Simulation summary

Al2SiTe [I-42d] by DFT-r2SCAN → calculated E_g 1.3 eV
AlMnSi [No. 107] by HISS → calculated E_g 2.7 eV
AlPS3Se [P1], +0.8% biaxial strain in the (001) plane by DFT (LDA) → calculated E_g 1.9 eV
BrCsO4 [No. 141] by DFT-r2SCAN → calculated E_g 4.2 eV
Ca2HgP2 [No. 139] by r²SCAN0 → calculated E_g 1.4 eV
TaMo3 [Fm-3m] by PBEsol+SOC → calculated E_g 0.0 eV
CdMg4O6Zn [No. 164], uniaxial strain ∥ [0001]: -1.6% by mBJ → calculated E_g 3.8 eV
ordered Ga0.875Al0.125S [No. 156] by DD-RSH-CAM → calculated E_g 2.5 eV
OS2Y2 [No. 36] by DFT-r2SCAN → calculated E_g 2.6 eV
Br3ClH3I2Li3 [No. 8], biaxially strained by +1% in the (001) plane by DFT-HSE06 → calculated E_g 5.2 eV
MnP-type PdSi [Pnma] by r²SCAN-L → calculated E_g 0.0 eV [experiment: band gap = 0 eV (B31, a metal, no gap)]
Bi2MgTe4 [No. 166], strained +3.6% in shear between [0001] and [1-100] by DD-r²SCANH → calculated E_g 1.2 eV